Simulation summary

Zn3Sc2N4 (R-3m) by r2SCAN -> net spin moment 0.00 μB/atom
Cu3Zn3In (P4/nmm) by r2SCAN -> net spin moment 0.00 μB/atom
Ni5As4 (P21/m) by r2SCAN+rVV10 -> net spin moment 0.00 μB/atom
V14Fe3B2 (Cmmm) by r2SCAN -> net spin moment 0.08 μB/atom